{"compound": "ScAgBaSe3", "space_group": "P2_1/m, No. 11", "system": "La_{Ba} defect", "method": "r2SCAN+rVV10 with HSE06 band edges", "transition level ε(0/1+) measured from the VBM [eV]": 1.39, "transition level ε(0/1+) measured down from the CBM [eV]": 0.03}
{"compound": "BaLa2Cr2TiO9", "space_group": "Cmmm", "system": "(110) surface, ending in half a plane of BaO over CrO2, from the bulk band edges", "method": "HSE", "E_vac − E_VBM [eV]": 4.3}
{"compound": "BeZnTe2", "space_group": "Pmn2_1, No. 31", "system": "Al_{Be} defect", "method": "r2SCAN+rVV10 with HSE06 band edges", "transition level ε(1-/1+) measured from the VBM [eV]": 2.21, "transition level ε(1-/1+) measured down from the CBM [eV]": 0.41}
{"compound": "(001) Sn2Pu surface", "space_group": "I4_1/amd, No. 141", "system": "Sn-terminated, with Pu beneath", "method": "r²SCAN", "workfunction [eV]": 3.5}
{"compound": "La5Ti5O17", "space_group": "Pnnm", "system": "(110) surface, ending in half a plane of O over half a plane of O, Ti2O3 (out of Ti2O4), O, 2 La and Ti2O4", "method": "r²SCAN", "workfunction [eV]": 3.2}
{"compound": "(001) VBi3O7 surface", "space_group": "P-1, No. 2", "system": "Bi-terminated, with O beneath, from the bulk band edges", "method": "HSE", "E_vac − E_VBM [eV]": 6.6}
{"compound": "double perovskite lanthanum magnesium titanate", "system": "F_{O} defect, site 4e at 0.33 0.22 0.04", "method": "r2SCAN with HSE06 band edges", "remark": "further charges may be stable", "number of unpaired electrons per defect of charge +1": 0.00, "number of unpaired electrons per defect of charge 0": 1}
{"compound": "(100) Cr2XeF10 surface", "space_group": "P-1, No. 2", "system": "F-terminated, with XeF beneath", "method": "r2SCAN+U+rVV10", "shift of the outer F atoms toward the vacuum, relative to the slab midplane [angstrom]": -0.07}
{"compound": "barium magnesium niobium oxide", "space_group": "P-3m1, No. 164", "system": "H_{i} defect", "method": "r2SCAN with HSE06 band edges", "remark": "further charges may be stable", "number of unpaired electrons per defect of charge +1": 0.00, "number of unpaired electrons per defect of charge 0": 1}
{"compound": "zinc-blende Si0.5Ge0.5", "system": "V_{Ge}–B_{Si} complex, an ordered alloy", "method": "HSE", "remark": "B_Si–v_Ge(-2) can rearrange into a lower defect; B_Si(-1) can rearrange into a lower defect; v_Ge(-1) can rearrange into a lower defect", "binding energy E_b (energy cost of separating the pair) for B_{Si}^1- + V_{Ge}^1- -> (B_{Si}–V_{Ge})^2- [eV]": -0.32}
{"compound": "GaHf2C", "space_group": "P6_3/mmc, No. 194", "method": "r²SCAN", "V/N [Å³/atom]": 16}
{"compound": "(101) Ca10Si6F surface", "space_group": "I-42m, No. 121", "system": "Ca-terminated, with SiF beneath and, on the other side, Si-terminated, with Ca and Ca beneath", "method": "r²SCAN", "mean specific surface energy [J/m^2]": 0.96, "mean direction-averaged surface stress (tensile positive) [N/m]": 0.0}